DFT results

crystal & symmetry & method & result \\
\hline
Ti$_{2}$RhAl$_{5}$ & #65 & DFT (r2SCAN) & formation energy -0.6 eV per atom \\
PbCd2ZnSe4 & Pm & GLLB-SC & calculated band gap 1.2 eV \\